Calculated properties

DFT (PBE) gives a rhombohedral Hg₂Zn₂Se₂TeS(112̄0) slab (R3m, No. 160) (film 4.3 angstroms in thickness) a mean nearest-neighbour distance of 2.448 angstrom, a geometric slab thickness excluding atomic radii of 2.799 angstrom and a smallest interatomic separation of 2.272 angstrom.
DFT-LDA gives a nanosheet of rhombohedral NiBr₂ (nickel bromide) (R3̄m, No. 166) (N = 3 layers) an ionization energy of 6.0 eV.
HSEsol predicts that orthorhombic Ga₅As₂Sb₃ (Imm2, No. 44) has a calculated E_g^dir of 0.535 eV.
PET-OMat-S (machine-learned potential) gives the (001) surface of Cu3Zn2 (Immm) (6.7 Å film) a specific surface energy of 1.6 J/m2.